First-principles data

With PBEsol ΔSCF on r2SCAN+rVV10 geometries, we obtain for an O atom (bonded to C and Si, and to Mo of the surface; one of 2 alike) of intact adsorbed (3-aminopropyl)triethoxysilane on clean Mo(110) (coverage 0.65 × 10¹⁴ cm⁻²) (remark: not checked against measurements) a core-level O 1s binding-energy shift (relative to O bonded to C and Si in gaseous APTES, after adding the adsorbate-free surface's work function) of 0.44 eV. With r2SCAN ΔSCF, we obtain for an O atom (neighbours Zn at 1.97 Å (which has 5 O), Ga at 1.98 Å (5 O), In at 2.24 Å (5 O), In at 2.41 Å (5 O)) in amorphous In-Ga-Zn-O (In:Ga:Zn = 2:3:1) (quenched sample no. 4, free of defects) (remark: not checked against measurements; a learned potential made the glass) a core-electron binding energy shift ΔCEBE of O 1s from the O mean in the defect-free film of -0.62 eV. Calculations on an O atom (bonded to 4 Hf at 2.02 to 2.80 Å; 6.0 Å from the defect's centre; 5.5 Å into the amorphous HfO2 from the interface) at an O vacancy (charge -2; 0.5 Å into the amorphous HfO2 from the interface) in a stack of a-HfO₂-coated a-Al₂O₃ with HSE06 ΔSCF (remark: atoms' shifts narrowly missed their lab check; one small model of the interface; includes a wider rearrangement of the stack) yield an O 1s XPS peak shift toward higher binding energy from the average position inside the amorphous HfO₂ before the defect is introduced of -1.03 eV. Calculations on an O atom (of a hydroxyl; neighbours Ga at 1.94 Å (which has 3 O), Zn at 2.10 Å (4 O), Zn at 2.12 Å (4 O); H at 0.971 Å; 0.97 Å from the defect) at interstitial H (charge -1; as a hydroxyl; nearest metals Ga at 2.4 Å, Zn at 2.5 Å, Ga at 2.7 Å, Zn at 2.8 Å and Ga at 2.9 Å) in amorphous gallium zinc oxide with an atomic Ga:Zn ratio of 2:1 with r2SCAN ΔSCF (remark: a learned potential made the glass; metals trap two of the electrons; includes a lasting rearrangement of the glass; without the cell's charged background, about 0.2 eV higher per unit of positive charge) yield a core-electron binding energy shift ΔCEBE of O 1s from the O mean in the defect-free film of 1.27 eV. Calculations on the W–C complex (W_In–C_O) in bixbyite In₂O₃ (charge +3, on the In site with 6 O at 2.13 to 2.23 Å, atom: O with 1 C at 1.53 Å, 1 W at 2.01 Å and 1 In at 2.47 Å, 1.5 Å from the defect) with PBEsol ΔSCF on r2SCAN geometries (remark: such values missed their lab check) yield a binding-energy shift of the O 1s photoemission peak from its position in the defect-free material of 2.91 eV. With HSE06 ΔSCF on r2SCAN geometries, we obtain for an O atom (neighbours Zn at 1.87 Å (which has 3 O), Zn at 1.96 Å (4 O), Zn at 1.97 Å (5 O), In at 2.26 Å (5 O); 2.96 Å from the defect) at an O vacancy (charge +2; the missing O was bonded to 1 Ga and 2 Zn; nearest metals Zn at 2.4 Å, Zn at 2.5 Å, Ga at 3.0 Å, Zn at 3.1 Å and Ga at 3.3 Å) in amorphous In-Ga-Zn-O (In:Ga:Zn = 1:1:2) (remark: not checked against measurements; a learned potential made the glass; without the cell's charged background, about 0.2 eV higher per unit of positive charge) a core-electron binding energy shift ΔCEBE of O 1s from the O mean in the defect-free film of 0.52 eV. Calculations on an O atom (bonded to 1 H at 1.01 Å, 1 Al at 1.82 Å and 1 Zr at 2.41 Å; bonded to the added H; 1.0 Å into the amorphous Al2O3 from the interface) at interstitial H (charge +1; 1.8 Å into the amorphous Al2O3 from the interface) in a stack of amorphous ZrO2 on amorphous Al2O3 with PBEsol ΔSCF on HSE06 geometries (remark: atoms' shifts narrowly missed their lab check; one small model of the interface; includes this model's interface dipole) yield an O 1s XPS peak shift toward higher binding energy from the average position inside the amorphous ZrO₂ before the defect is introduced of 2.05 eV, an O 1s ΔBE (initial-state part, ref. mean BE inside a-ZrO₂ without the defect) of 1.04 eV and a final-state contribution to the O 1s core-level shift relative to the mean line inside defect-free amorphous ZrO₂ of 1.01 eV. With PBEsol ΔSCF on r2SCAN+rVV10 geometries, we obtain for an O atom (in C12H9Co2O6; bonded to C, and to Si of the surface; O-C 1.32 Å, O-surface Si 1.69 Å; one of 2 alike) of reacted dicobalt hexacarbonyl tert-butylacetylene (split into C12H9Co2O6 (on N and Si) and H (on N)) on bare β-Si3N4(0001) (coverage 0.67 per nm²) (remark: not checked against measurements; the surface is metastable, as it has a lower form; other products may be lower) a core-level O 1s binding-energy shift (relative to O bonded to C in gaseous CCTBA) of -1.64 eV.